According to HSE06, Zn-site Li adjacent to O-site F (Li_Zn–F_O) in IGZO (InGaZnO4) (space group P2/m) (an ordered alloy) has an ε(+/2+) − E_v of 0.05 eV, an E_c − ε(+/2+) of 2.93 eV, an ε(0/+) − E_v of 0.17 eV and a donor ionization energy (0/+) of 2.81 eV.
According to r²SCAN, a neutral Co vacancy (V_Co) in CoNi3Si4 (space group P21/m) (Co-rich) has a formation energy before geometry optimization of 2.14 eV and a change in total magnetic moment of 0.0 μ_B.